Calculated properties

Crystal	Symmetry	Functional	Result
Ge₁₅Mo₂Sb₂Si₁₅Sn₃₀	P1	r2SCAN meta-GGA	magnetic moment per atom 0.0 μB per atom
AlTeAt	Pnma	r2SCAN meta-GGA	calculated band-gap energy 2.0 eV